First-principles data

## reaction Ir(MeCp)* + H* → Ir* + MeCpH* on Ir(111), MeCpH: 1-methylcyclopentadiene
rev-vdW-DF2 results
remark: this method missed its lab check; the saddle is only one stage's, and another may be higher; a much lower path may exist; DFT didn't follow the whole path
E_TS − E_IS, with the reactants adsorbed separately as the initial state: 1.92 eV

## the reaction H2O* + I* → HI* + OH* on Mo(111)
rev-vdW-DF2 results
remark: this method missed its lab check
E_TS − E_IS, with the reactants adsorbed separately as the initial state: 1.53 eV

## reaction Ru(C2H5)Cp(CO)2* + H* → RuCp(CO)2* + C2H6* on Ru(0001) precovered with 7.5 H per nm², 1.59 nm² cell
rev-vdW-DF2 results
remark: this method missed its lab check on clean surfaces' barriers; the path may rise further; only an estimate, as no saddle converged
E_TS − E_IS, with the reactants adsorbed separately as the initial state: 1.15 eV

## reaction MoCp2* + H* → Mo(Cp)* + CpH* on Si-terminated tetragonal MoSi2(112)
RPBE//rev-vdW-DF2 results
remark: the surface itself rearranges; the saddle is only one stage's, and another may be higher; DFT didn't follow the whole path
E_TS − E_IS, with the reactants adsorbed separately as the initial state: 1.33 eV

## oxygen-assisted abstraction Rh(CH2CHCH2)3* + O* → Rh(CH2CHCH2)2* + CH2CHCH2O* on Rh(111) precovered with 10.2 O per nm², 1.57 nm² cell
r²SCAN+rVV10//rev-vdW-DF2 results
remark: the same calculation in rev-vdW-DF2 missed its lab check on clean surfaces' barriers; only an estimate, as no saddle converged; the slab's lower magnetic state isn't used
E_TS − E_IS, with the reactants adsorbed separately as the initial state: 1.21 eV

## reaction CH3C(CH3)NC(CH3)NC(CH2)CH2* + O* → CH3C(CH2)NC(CH3)NC(CH2)CH2* + OH* on the Cu(111) surface
rev-vdW-DF2 results
remark: this method missed its lab check
E_TS − E_IS, with the reactants adsorbed separately as the initial state: 0.20 eV

## surface reaction MoCl5(ads) + SiI3(ads) → MoCl4(ads) + SiClI3(ads) on Si-terminated Mo3Si(110)
rev-vdW-DF2 results
remark: this method missed its lab check
E_TS − E_IS, with the reactants adsorbed separately as the initial state: 0.77 eV

## *AlH3Cl + *ScCl2 → *AlH2Cl + *ScHCl2 on the mixed Al/Sc-terminated Al3Sc(111) surface
rev-vdW-DF2 results
remark: this method missed its lab check; the barrier may be too low, as DFT didn't follow the whole path; a lower minimum lies just before the saddle; the top lies below the separated reactants or products
E_TS − E_IS, with the reactants adsorbed separately as the initial state: -0.57 eV